Simulation summary

formula & space group & case & theory & density of states within about 0.4 eV of the Fermi energy [states/eV per atom] \\
\hline
Mg8In & I4/mmm, No. 139 & neutral O_i defect, 27-atom cell & HSE03 & 0.370 \\